DFT results

[HSE06 with spin–orbit coupling] roquesite (CuInS2): intrinsic Seebeck coefficient along the a axis at 900 K = -419 uV/K, c-axis Seebeck coefficient α_c (undoped, T = 900 K) = -390 uV/K